Simulation summary

1. Y3ZrF in #221: r²SCAN+rVV10 largest atomic magnetic moment 0.61 μB, μ0M 0.00 T, magnitude of the spin polarisation P at the Fermi energy 0.00 %, energetic preference for ferromagnetism over the lowest-lying alternative ordering -12 meV per magnetic atom
2. TiIr3Al2 in #123: a learned potential, quasi-harmonic to first order, on a structure that the potential relaxed and DFT didn't direction-averaged linear CTE at room temperature (MLIP) 7.1 ×10⁻⁶ K⁻¹, linear thermal expansivity α averaged over 300–1000 K with a machine-learned force field 7.7 ×10⁻⁶ K⁻¹, MLIP-predicted mode-averaged Gruneisen parameter at room temperature 1.91, MLIP-predicted isochoric thermal pressure coefficient at room temperature 5.16 MPa/K, a-axis CTE at room temperature (MLIP) 7.8 ×10⁻⁶ K⁻¹, MLIP-predicted axial thermal expansion coefficient αb at room temperature 7.8 ×10⁻⁶ K⁻¹
3. La3AlS6 in #36, (021) face: r²SCAN+rVV10 surface energy γ 0.8 J/m²
4. Mn2InW3Se8 in Cm: r2SCAN shear modulus G 31 GPa, modulus of elasticity 82 GPa
5. ordered In0.875Al0.125P in #216: r²SCAN+rVV10 net spin moment 0.0 μB per atom
6. B2 lithium aluminide, (310) face: r2SCAN surface energy γ 0.8 J/m²
7. Sc2MgO in #194: r²SCAN+rVV10 D_calc 3.13 g cm⁻³, E_compound − E_competing phases 67 meV per atom, cohesive energy Ec 4.87 eV per atom, N(EF) 0.66 per eV per atom
8. tetragonal indium monotelluride in #140: r²SCAN+rVV10 width of the energy window where the principal components of Re ε differ in sign 0.00 eV, C*ab 6, CIELAB L* 73.5, a* (CIE 1976 L*a*b*) -2, CIE b* -6, solar absorptance αs (flat surface) 58 %
9. Ca3ErPd4 in #123: r2SCAN electrical resistivity due to phonon scattering at room temperature in the direction of highest conductivity (r²SCAN plus any spin-orbit coupling correction) 8.48 micro-ohm cm
10. CuHg2GaS4 in #121, temperature: 300, mass of: Hg, mass: 66.6: Boltzmann equation in r²SCAN, with Hg's mass set to 66.6 coherence fraction κC/(κP + κC) at room temperature from r2SCAN BTE calculations with one element's mass modified 13.31 %, relative weight of four-phonon processes in the scattering of heat-conducting phonons at room temperature after changing the mass of one atomic species (r2SCAN Boltzmann transport) 42.0 %, κ-weighted median phonon MFP at room temperature with mass substitution on one element (Boltzmann transport, r2SCAN meta-GGA) 19.0 nm, κph,a (300 K, r2SCAN BTE, modified mass for one atomic species) 1.60 W m-1 K-1, κl,b (300 K, BTE, r2SCAN, mass substitution on one element) 1.60 W m-1 K-1, phonon thermal conductivity in the c direction at room temperature from the BTE with r2SCAN force constants and one element assigned a different mass 1.17 W m-1 K-1
11. beta-germanium nitride: HSE06 with spin-orbit coupling computed band gap 3.8 eV
12. ordered In1.5Al0.5O3 in #148: Boltzmann equation in the hybrid HSE06 coherence fraction κC/κL at room temperature (HSE06, BTE) 4.67 %, ratio of κL along the most conductive direction to that along the least conductive at room temperature (Boltzmann transport, HSE06) 1.21, lattice thermal conductivity along the least conductive direction at room temperature (BTE, HSE06) 10.58 W m-1 K-1, avg. phonon linewidth/frequency (300 K, BTE, HSE06) 1.81 %, HSE06 lattice thermal conductivity κ_lat at room temperature, averaged over x, y and z 12.07 W m-1 K-1